Computed values

RbKLiSb (space group P-6m2); r2SCAN meta-GGA; electron effective mass m* 0.19 mₑ
F₂GaH₄La (space group I4/mmm); HSE06 hybrid DFT; electron effective mass m* 0.85 mₑ
CdPb₄Se₃Te₂ (space group R3̄m); r2SCAN+rVV10; electron effective mass m* 0.19 mₑ
C₆H₂Br₂N₂O (space group P2₁2₁2₁); HSE06+D3(BJ); electron effective mass m* 3.64 mₑ
CCl₂Lu₂ (space group R3̄m), at 2 GPa; PBEsol+D3(BJ); electron effective mass m* 0.41 mₑ
strontium tin oxide (SrSnO₃) (space group Imma), +2.4% uniaxial strain along [010]; mTASK; electron effective mass m* 0.32 mₑ
ilmenite-type lithium metaniobate (space group R3̄), +2.25% uniaxial strain along [1-100]; vdW-DF-cx (remark: doubtful); electron effective mass m* 2.19 mₑ
BrCsF₂ (space group R3̄m); SCAN (remark: doubtful: it relaxed to a cell whose proportions differ from the given one's by over 8%); electron effective mass m* 1.30 mₑ
ordered Mo₀.₇₅W₀.₂₅Te₂ (space group Imm2), -1.6% uniaxial strain along [100]; rev-vdW-DF2 (remark: doubtful); electron effective mass m* 0.47 mₑ
Ca₂Cl₂OS (space group C2); HSE06+D3; electron effective mass m* 0.72 mₑ
C10H10F6IN2P (space group C2/m), -1.5% biaxial strain in the (100) plane; r2SCAN+D3(BJ) (remark: doubtful); electron effective mass m* 2.37 mₑ
AlSbSe (space group P2₁/m); TM; electron effective mass m* 0.61 mₑ